Computed values

Calculations on rock-salt ZrN (Fm-3m) with SCAN yield a density of states within about 0.4 eV of the Fermi level of 0.320 states/eV per atom.

Calculations on zinc at the nickel position (Zn_Ni) (site 3 of 5) in tetragonal BiSn3Ni12 (P4/mmm, tetragonal) (doped with 2.08% zinc) with r2SCAN yield a density of states within about 0.4 eV of the Fermi level of 0.607 states/eV per atom.

Calculations on a neutral lanthanum vacancy defect (Vac_La) (15-fold site) in monoclinic GaLa3O (C2/m, monoclinic) (30-atom host supercell) with r2SCAN yield a density of states within about 0.4 eV of the Fermi level of 0.840 states/eV per atom.

With SG4, we obtain for orthorhombic Ni4Zr3SiGe3 (Imm2, orthorhombic) a density of states within about 0.4 eV of the Fermi level of 0.451 states/eV per atom and an energy of mixing from Zr3Ni4Ge4 and Zr3Ni4Si4 in the Immm structure of 12.33 meV/atom.